Formula & Case & Method & Remark & XPS chemical shift ΔEb of the O 1s level relative to its mean in the defect-free film [eV] \\
\hline
a-InGaZnO4 at a low density of 5.53 g/cm³ & O atom (neighbours In at 2.09 Å (which has 6 O), In at 2.09 Å (6 O), In at 2.16 Å (6 O)), quenched structure 3, no defects & r²SCAN ΔSCF & not checked against measurements; a learned potential made the glass & -0.68 \\